With r2SCAN molecular dynamics, we obtain for one impact of a neutral 25 eV F atom on bare TiN(100) (incident along the normal, on a line that passes 1.08 Å from N at the top and 1.12 Å from Ti 0.2 Å below the top, slab at 0 K, at the moment of the greatest force on the projectile) (remark: one trajectory, not a mean) a force on the projectile of 45.1 eV/Å, a distance from the projectile to the nearest Ti atom of 1.30 Å, a depth of the projectile (below the host's highest atom, negative above it) of -0.49 Å and a kinetic energy of the projectile of 9.42 eV.

Calculations on Mg and Si co-doped wurtzite GaN (8.33% and 8.33% of cation sites, respectively) ((0001) film at +2% biaxial strain, one quasi-random Ga40Mg4Si4N48 cell) with PBEsol (remark: not checked against measurements) yield a lattice constant a of 3.239 Å and a lattice constant c of 5.118 Å.

With r2SCAN+rVV10//rev-vdW-DF2, we obtain for the reaction Si3H8* → SiH3SiH2* + SiH3* on Ni/Si-terminated NiSi(111) precovered with 1.9 dmap per nm² (1.54 nm² cell, dmap: 1-dimethylamino-2-propoxide) (remark: not checked against measurements; an adsorbed state may be short-lived; it may split as it lands; the layer has a lower arrangement that the search missed) a reaction energy (each species adsorbed separately) of -1.63 eV.

With optB86b-vdW on r2SCAN geometries, we obtain for vanadium diffusion via vacancies in AlTi$_{2}$N (P6$_{3}$/mmc) (on Al's site, paired with a vacancy of Al) (remark: the same calculation in r2SCAN missed its lab check; an upper bound) an activation energy of diffusion at a fixed vacancy concentration of 0.89 eV.

With HISS, we obtain for a Ga vacancy near the interface of SiO2 on the polar faces of Al0.25Ga0.75N (5.8 Å into the Al0.25Ga0.75N from interface 1, the metal face, (0001), of Al0.25Ga0.75N against SiO2, at a site bonded to 4 N) (remark: one site in one model; a metastable level in HSE06; a broken-symmetry spin state; the same calculation in HSE06 missed its lab check) a transition level above valence band of Al0.25Ga0.75N (+1/0) of 1.42 eV.

Calculations on the reaction SiH$_{2}$Cl$_{2}$* → SiHCl$_{2}$* + H* on Ru/Si-terminated CsCl-type RuSi(110) precovered with 14.4 Si per nm² (0.97 nm² cell) with optB88-vdW//rev-vdW-DF2 (remark: the same calculation in rev-vdW-DF2 missed its lab check on clean surfaces' barriers) yield an activation barrier from the adsorbed reactant of 0.77 eV and an energy of the transition state relative to the gas-phase reactant of 0.30 eV.

With DD-PBE0 on HSE06 geometries, we obtain for N on B's site next to interstitial H in h-BN (P63/mmc) (at the measured lattice, charge -2, spin 1/2, about C1 symmetry, nucleus: N with 3 B at 1.43 to 1.47 Å, 3.06 Å from the atom with the most spin) (remark: the sign means little, as η is near 1) a quadrupole coupling eQVzz/h of ¹⁴N of 0.26 MHz.

Calculations on a perovskite cell of 8 BaTiO$_{3}$ units with co-substitution of 1 Ba by La and 1 Ti by Ga (one quasi-random cell, stress-free, space group R3m, pseudocubic axes a ≤ b ≤ c) with PBEsol (remark: the same calculation in PBEsol on the r2SCAN+rVV10 structure missed its lab check) yield an optical permittivity along a of 6.01, an optical permittivity along b of 6.01 and an optical permittivity along c of 6.01.

Calculations on wurtzite GaN with Mg on 16.7% of the cation sites and Si on 16.7% of the cation sites ((0001) film at 0% biaxial strain, one quasi-random Ga32Mg8Si8N48 cell, uniform polarization reversal through the layered hexagonal structure) with r2SCAN (remark: the same calculation in r2SCAN+rVV10 missed its lab check; real films switch at far lower fields) yield an intrinsic coercive field from the path's steepest slope (forward) of 42.6 MV/cm and an intrinsic coercive field from the path's steepest slope (backward) of 43.7 MV/cm.

With ωB97X-D3(BJ), we obtain for the transition state of the gas-phase reaction Ru(C2H5)Cp(CO)2 + Si(OH)(NH2)3 → Ru(OSi(NH2)3)Cp(CO)2 + C2H6 (singlet path; second reactant: a molecular model of a silanol on nitride; surface modeled: silicon nitride) (remark: another of the model's groups binds in the highest saddle, which may lie too low) a magnitude of the imaginary frequency of 1424 cm-1, a Ru-N distance (additional bond between the two reactants) of 2.17 Å, a Ru-N Mayer bond order (additional bond between the two reactants) of 0.42, a Ru-H Mayer bond order (additional bond between the two reactants) of 0.15 and a total Hirshfeld charge on the first reactant's atoms of 0.00 e.

Calculations on a germanium-for-hafnium substitution in ordered Hf$_{0.5}$Zr$_{0.5}$O$_{2}$ (Pc) (net spin 0 μB at charge 0 and 1 μB at charge -1) with r2SCAN (remark: one charge is never the lowest (negative U); one vibration describes it poorly; such values missed their lab check) yield a Huang Rhys factor (charge 0, from the geometry of charge -1) of 39, an effective phonon energy (charge 0, along the 0/-1 configuration coordinate) of 38 meV and an effective phonon energy (charge -1, along the 0/-1 configuration coordinate) of 29 meV.

Calculations on an O atom (bonded to 3 In and 1 Zn; 3.74 Å from the defect) at an O vacancy (charge 0; the missing O was bonded to 3 In and 1 Ga; nearest metals In at 1.7 Å, In at 2.3 Å, Ga at 2.5 Å, Ga at 2.8 Å and In at 2.8 Å) in amorphous In-Ga-Zn oxide (In:Ga:Zn = 2:3:1) with r2SCAN (remark: not checked against measurements; a learned potential made the glass; with the core hole its sign may differ) yield an initial-state O 1s binding-energy shift (relative to its element's mean in the defect-free film) of 0.57 eV and an initial-state O 1s binding-energy shift (relative to the same atom without the defect) of 0.24 eV.

Calculations on perovskite SrTiO3 ((111) film clamped to the lattice of SrRuO3, space group R3c, pseudocubic axes a ≤ b ≤ c) with PBEsol (remark: the same calculation in r2SCAN+rVV10 missed its lab check; functionals disagree on whether it's polar; the cell is polar, so this may be a frozen ferroelectric's response; r2SCAN+rVV10 missed a lab check of how strain shifts anatase's soft mode; omits the quantum motion that keeps real SrTiO3 non-polar) yield a soft-mode share of the ionic permittivity along a of 0.27 and a soft-mode share of the ionic permittivity along b of 0.27.

Calculations on a complex of a boron-for-indium substitution and an interstitial hydrogen atom in ZB indium(III) phosphide (charge +1, C3v symmetry) with PBEsol at r2SCAN's lattice yield a bond length H-P (at the defect, 64-site cell, one k-point) of 1.440 Å and a mean distance from B to 3 P neighbours (for the defect's B, 64-site cell, one k-point) of 1.969 Å.

Calculations on a complex of a fluorine-for-oxygen substitution and an yttrium-for-germanium substitution in α-quartz germania (P3$_{1}$21) (charge -1, spin 1/2, about C1 symmetry, nucleus: O with 2 Ge at 1.73 to 1.78 Å, 1.78 Å from the atom with the most spin) with HSE06 (remark: this charge is never the stable one) yield an isotropic ¹⁷O hyperfine coupling a of -60.1 MHz, an axial ¹⁷O hyperfine coupling b (A∥ = a + 2b) of -8.26 MHz, a quadrupole coupling eQVzz/h of ¹⁷O of -7.59 MHz, a field-gradient asymmetry η of 0.49, a net spin on the atom (in its Voronoi cell) of 0.052 electrons and a net s spin on the atom (in its PAW sphere) of 0.007 electrons.

With PBEsol on HSE06 geometries, we obtain for a tin-for-lanthanum substitution in A-type lanthana (charge 0, spin 1/2, about C3v symmetry, nucleus: La with 7 O at 2.35 to 2.78 Å, 6.43 Å from the atom with the most spin) (remark: this charge is never the stable one) a net spin on the atom (in its Voronoi cell) of 0.001 electrons.